HSE06 (relaxed in HSE06) + transition-state theory with r²SCAN prefactors predicts that amorphous In2O3 containing an H_i defect (averaged across samples) (remark: a learned potential made the glass; the activation energy is too high, to judge by measurements) has a diffusion activation energy of the defect (charge state +1, 100–400 °C) of 1.23 eV.